First-principles data

Crystal & Case & Method & Remark & Intrinsic-atomic-orbital (IAO) charge of Ga (ground state) [e] \\
\hline
all-amorphous Al$_2$O$_3$-on-InGaZnO$_4$ stack & Ga atom (bonded to 5 O at 1.85 to 2.03 Å; 3.6 Å from the defect's centre; 2.3 Å into the amorphous InGaZnO4 from the interface) at Sn on Ga's site with added H (charge +2; 1.1 Å into the amorphous InGaZnO4 from the interface) in a stack & HSE & one small model of the interface; includes a wider rearrangement of the stack & 0.99 \\
HfO$_2$-on-GaN heterostructure with (0001) substrate orientation & Ga atom (bonded to 3 N at 1.87 to 1.88 Å; 0.0 Å from the defect's centre; 1.2 Å into the GaN from the interface at the Ga face (0001) of GaN) at a Ga dangling bond (backed by three N) (charge +1; 1.2 Å into the GaN from the interface at the Ga face (0001) of GaN) in a stack & HSE & one small model of the interface & 0.96 \\
all-amorphous HfO$_2$-on-InGaZnO$_4$ stack & Ga atom (bonded to 4 O at 1.82 to 1.92 Å; 3.4 Å from the defect's centre; 4.1 Å into the amorphous InGaZnO4 from the interface) at an O vacancy (charge +2; 2.4 Å into the amorphous InGaZnO4 from the interface) in a stack & HSE & one small model of the interface; includes a wider rearrangement of the stack; atoms move off their sites & 1.10 \\
Al2O3 on Ga-terminated GaAs(001) & Ga atom (bonded to 1 O at 2.26 Å and 2 As at 2.58 to 2.65 Å; 0.0 Å from the defect's centre; 0.2 Å into the GaAs from the interface) at a Ga dangling bond (backed by two As and one O) (charge -1; 0.2 Å into the GaAs from the interface) in a stack & HSE & one small model of the interface; includes a wider rearrangement of the stack & 0.14 \\
Al$_{0.25}$Ga$_{0.75}$N grown pseudomorphically on GaN(0001) & Ga atom (bonded to 3 N at 1.94 Å; 2.0 Å from the defect's centre; 3.5 Å into the Al0.25Ga0.75N from the interface at the N face (000-1) of GaN) at an N vacancy (charge +1; 4.1 Å into the Al0.25Ga0.75N from the interface at the N face (000-1) of GaN) in a stack & HSE & one small model of the interface; the alloy is an ordered stand-in & 0.68 \\